Simulation summary

B$_4$Mn$_3$W$_3$ (Amm2, #38) was studied in r²SCAN, where its cell volume per atom equals 10.3 Å³ per atom. Within r²SCAN+rVV10, CaSn4Te5 (R-3m) is found to have a formation energy of -0.59 eV atom⁻¹.